DFT results

[RPA@PBEsol] Cu2Ag (I4/mmm) (remark: doubtful: it includes the strain energy of another functional's geometry): enthalpy of formation = 0.07 eV atom⁻¹
[r²SCAN] hexagonal barium niobium arsenide (BaNbAs2) (P6_3/mmc): enthalpy of formation = -0.87 eV atom⁻¹
[r²SCAN] rhombohedral Pd-Ag-Cu-Al compound Pd4AgCuAl2 (R-3m) (remark: doubtful: it includes the strain energy of another functional's geometry): enthalpy of formation = -0.57 eV atom⁻¹
[rev-vdW-DF2] trigonal Ti3S2Se2Te2 (P3m1): enthalpy of formation = -0.94 eV atom⁻¹
[HSE] tetragonal Mo-Cu compound MoCu2 (I4/mmm): enthalpy of formation = 0.27 eV atom⁻¹
[PET-OMat-S (machine-learned potential)] trigonal indium gallium aluminum phosphide (InGa2Al3P6) (P3m1): enthalpy of formation = -0.47 eV atom⁻¹
[r²SCAN] ScZr3Cu4 (I4/mmm), I4/mmm order with 50% unlike pairs: enthalpy of formation = -0.13 eV atom⁻¹
[optPBE-vdW] rhombohedral strontium silver nitride (Sr8AgN4) (R-3m) (remark: doubtful: it includes the strain energy of another functional's geometry): enthalpy of formation = -0.64 eV atom⁻¹
[RPA@r2SCAN] Ti4MoIr3 (I4/mmm) (remark: doubtful: it includes the strain energy of another functional's geometry): enthalpy of formation = -0.81 eV atom⁻¹
[r2SCAN+rVV10] tetragonal barium cobalt copper nitride (Ba2CoCuN) (P4/mmm): enthalpy of formation = -0.26 eV atom⁻¹
[MACE-MPA-0 (machine-learned potential)] hexagonal Fe-Hg-Al-Ga compound FeHg2Al3Ga3 (P-62m): enthalpy of formation = -0.01 eV atom⁻¹
[GGA-PBEsol] rhombohedral yttrium copper sulfide (YCuS2) (R-3m): enthalpy of formation = -1.31 eV atom⁻¹
[RPA@r2SCAN] rhombohedral magnesium vanadium tantalum oxide (MgV2TaO6) (R3): enthalpy of formation = -2.71 eV atom⁻¹
[GGA-PBEsol] Ba2CaTe3 (P-3m1): enthalpy of formation = -1.73 eV atom⁻¹
[r²SCAN] tetragonal hafnium scandium arsenide (Hf3ScAs2) (P-4m2): enthalpy of formation = -0.79 eV atom⁻¹
[RPA@r2SCAN] YAlSi2 (P-3m1) (remark: doubtful: it includes the strain energy of another functional's geometry): enthalpy of formation = -0.47 eV atom⁻¹